## bilayer with W0.75Mo0.25Se2 on top of SnSb2Te4
r2SCAN+rVV10 results
interlayer binding energy per unit area: 15.7 meV/Å^2
interface spacing: 3.62 Å
interfacial dipole: -0.00312 eV

## bilayer with YOBr on top of Bi2Te2S
r2SCAN+rVV10 results
interlayer binding energy per unit area: 11.4 meV/Å^2
interface spacing: 3.64 Å
interfacial dipole: -0.0973 eV

## bilayer with PtTeSe on top of PtSTe
r2SCAN+rVV10 results
interlayer binding energy per unit area: 15.2 meV/Å^2
interface spacing: 3.56 Å
interfacial dipole: 0.326 eV

## bilayer with ScOBr on top of In2Se3-tet
r2SCAN+rVV10 results
interlayer binding energy per unit area: 9.86 meV/Å^2
interface spacing: 3.52 Å
interfacial dipole: -0.0503 eV

## bilayer with WSi2N4 on top of W0.75Mo0.25S2
r2SCAN+rVV10 results
interlayer binding energy per unit area: 20.5 meV/Å^2
interface spacing: 3.36 Å
interfacial dipole: -0.114 eV

## bilayer with MgAl2Se4 on top of InSe
r2SCAN+rVV10 results
interlayer binding energy per unit area: 11.4 meV/Å^2
interface spacing: 3.56 Å
interfacial dipole: -0.0631 eV

## bilayer with MoSi2N4 on top of W0.25Mo0.75S2
r2SCAN+rVV10 results
interlayer binding energy per unit area: 20.2 meV/Å^2
interface spacing: 3.35 Å
interfacial dipole: -0.120 eV

## bilayer with In2Se3-oct on top of MoSi2N4
r2SCAN+rVV10 results
interlayer binding energy per unit area: 16.4 meV/Å^2
interface spacing: 3.37 Å
interfacial dipole: 0.303 eV